First-principles data

Compound & Symmetry & Functional & Result \\
\hline
LaNb2Os2 & I4/mmm & r²SCAN & EFG V_zz (Os) -24.4 ×10²¹ V/m²; Os-site field-gradient asymmetry parameter 0.00; Os quadrupolar coupling constant C_Q (absolute value) 508 MHz; highest pure quadrupole resonance frequency of osmium 254 MHz \\
HfRuPtAl & I-4m2 & r²SCAN & EFG V_zz (Hf) -0.90 ×10²¹ V/m²; Hf quadrupolar coupling constant C_Q (absolute value) 73.5 MHz; highest pure quadrupole resonance frequency of hafnium 15.8 MHz; EFG V_zz (Ru) 2.23 ×10²¹ V/m² \\
intermetallic Y3Ir2Al9 & Immm & r²SCAN & EFG V_zz (Ir) 15.5 ×10²¹ V/m²; Ir-site field-gradient asymmetry parameter 0.97; Ir quadrupolar coupling constant C_Q (absolute value) 306 MHz; highest pure quadrupole resonance frequency of iridium 176 MHz \\
RbPtGe2 (rubidium platinum germanide) & Cmcm & r²SCAN & EFG V_zz (Pt) 20.5 ×10²¹ V/m²; Pt-site field-gradient asymmetry parameter 0.09 \\
IrCu3Zn & P21/m & r²SCAN & EFG V_zz (Ir) 1.18 ×10²¹ V/m²; Ir-site field-gradient asymmetry parameter 0.22; Ir quadrupolar coupling constant C_Q (absolute value) 23.2 MHz; highest pure quadrupole resonance frequency of iridium 11.7 MHz \\
intermetallic Y5IrPd2 & Pbam & r²SCAN & EFG V_zz (Ir) -25.6 ×10²¹ V/m²; Ir-site field-gradient asymmetry parameter 0.18; Ir quadrupolar coupling constant C_Q (absolute value) 505 MHz; highest pure quadrupole resonance frequency of iridium 254 MHz \\
intermetallic TaIr2Pd & P4/mmm & r²SCAN & EFG V_zz (Ir) 9.46 ×10²¹ V/m²; Ir-site field-gradient asymmetry parameter 0.05 \\
intermetallic La3PtCu & P-1 & r²SCAN & EFG V_zz (Pt) -33.0 ×10²¹ V/m²; Pt-site field-gradient asymmetry parameter 0.43 \\
LaY2PdPt2Sn3 & Amm2 & r²SCAN & EFG V_zz (Pt) 30.4 ×10²¹ V/m²; Pt-site field-gradient asymmetry parameter 0.00 \\
Ca2IrPdN (calcium iridium palladium nitride) & P4/mmm & r²SCAN & EFG V_zz (Ir) -57.4 ×10²¹ V/m²; Ir-site field-gradient asymmetry parameter 0.00 \\
intermetallic Ca5Au2Ga2 & Cmce & r²SCAN & EFG V_zz (Au) -2.98 ×10²¹ V/m²; Au-site field-gradient asymmetry parameter 0.69; Au quadrupolar coupling constant C_Q (absolute value) 39.4 MHz; highest pure quadrupole resonance frequency of gold 21.2 MHz \\
intermetallic CaScPt2Ga2 & P-3m1 & r²SCAN & EFG V_zz (Pt) 30.5 ×10²¹ V/m²; Pt-site field-gradient asymmetry parameter 0.00 \\
intermetallic BaSr2Au6 & P6/mmm & r²SCAN & EFG V_zz (Au) 27.0 ×10²¹ V/m²; Au-site field-gradient asymmetry parameter 0.18; Au quadrupolar coupling constant C_Q (absolute value) 357 MHz; highest pure quadrupole resonance frequency of gold 179 MHz \\
MgHgZnF6 (magnesium mercury zinc fluoride) & P-31c & r²SCAN & EFG V_zz (Hg) -0.62 ×10²¹ V/m²; Hg-site field-gradient asymmetry parameter 0.00 \\
Sr2CaN (strontium calcium nitride) & Immm & r2SCAN+rVV10 & EFG V_zz (Ca) -9.19 ×10²¹ V/m²; Ca-site field-gradient asymmetry parameter 0.26 \\
CaPt2Al5 & Immm & r²SCAN & EFG V_zz (Pt) 5.81 ×10²¹ V/m²; Pt-site field-gradient asymmetry parameter 0.03 \\
Pd5Pt2Zn & Pbam & r²SCAN & EFG V_zz (Pt) 1.26 ×10²¹ V/m²; Pt-site field-gradient asymmetry parameter 0.47 \\
CuAuSi2 (copper gold silicide) & P2/m & r²SCAN & EFG V_zz (Au) 46.2 ×10²¹ V/m²; Au-site field-gradient asymmetry parameter 0.13 \\
intermetallic La3Pd7Au2 & R-3m & r²SCAN & EFG V_zz (Au) -28.0 ×10²¹ V/m²; Au-site field-gradient asymmetry parameter 0.00; Au quadrupolar coupling constant C_Q (absolute value) 370 MHz; highest pure quadrupole resonance frequency of gold 185 MHz \\
intermetallic SrAgAuGa2 & Imm2 & r²SCAN & EFG V_zz (Au) 20.4 ×10²¹ V/m²; Au-site field-gradient asymmetry parameter 0.20; Au quadrupolar coupling constant C_Q (absolute value) 270 MHz; highest pure quadrupole resonance frequency of gold 136 MHz \\
intermetallic PdPt2Zn8 & Immm & r²SCAN & EFG V_zz (Pt) 8.47 ×10²¹ V/m²; Pt-site field-gradient asymmetry parameter 0.19 \\
intermetallic Ca2Pt3AuGa4 & P-4m2 & r²SCAN & EFG V_zz (Au) 16.7 ×10²¹ V/m²; Au-site field-gradient asymmetry parameter 0.00 \\
intermetallic MgHfPt & Pnma & r²SCAN & EFG V_zz (Hf) 6.59 ×10²¹ V/m²; Hf-site field-gradient asymmetry parameter 0.13 \\
intermetallic BaIrBi2 & Cmcm & r2SCAN+rVV10 & EFG V_zz (Ir) -2.89 ×10²¹ V/m²; Ir-site field-gradient asymmetry parameter 0.83 \\
Ti2AuZn2 & P4/mbm & r²SCAN & EFG V_zz (Au) 21.9 ×10²¹ V/m²; Au-site field-gradient asymmetry parameter 0.00 \\
La2AgIrO6 (lanthanum silver iridium oxide) & R-3 & r²SCAN & EFG V_zz (Ir) -29.4 ×10²¹ V/m²; Ir-site field-gradient asymmetry parameter 0.08; Ir quadrupolar coupling constant C_Q (absolute value) 579 MHz; highest pure quadrupole resonance frequency of iridium 290 MHz \\
Co3Ni2Ir2 & C2/m & r²SCAN & EFG V_zz (Ir) -4.32 ×10²¹ V/m²; Ir-site field-gradient asymmetry parameter 0.04 \\
SmAuAs2 (samarium gold arsenide) & Pnma & r²SCAN & EFG V_zz (Au) 12.0 ×10²¹ V/m²; Au-site field-gradient asymmetry parameter 0.08; Au quadrupolar coupling constant C_Q (absolute value) 159 MHz; highest pure quadrupole resonance frequency of gold 79.4 MHz \\
intermetallic Ca2RhPtZn & Imm2 & r²SCAN & EFG V_zz (Pt) -37.1 ×10²¹ V/m²; Pt-site field-gradient asymmetry parameter 0.63 \\
Rb2KHgF5 (rubidium potassium mercury fluoride) & Immm & r²SCAN & EFG V_zz (Hg) 2.50 ×10²¹ V/m²; Hg-site field-gradient asymmetry parameter 0.75; Hg quadrupolar coupling constant C_Q (absolute value) 23.4 MHz; highest pure quadrupole resonance frequency of mercury 12.7 MHz \\
LaPtGa2Ge (lanthanum platinum gallium germanide) & I4mm & r²SCAN & EFG V_zz (Pt) -3.61 ×10²¹ V/m²; Pt-site field-gradient asymmetry parameter 0.00 \\
Y2MgIrO6 (yttrium magnesium iridium oxide) & P2_1/c & r²SCAN & EFG V_zz (Ir) -30.5 ×10²¹ V/m²; Ir-site field-gradient asymmetry parameter 0.21; Ir quadrupolar coupling constant C_Q (absolute value) 602 MHz; highest pure quadrupole resonance frequency of iridium 303 MHz \\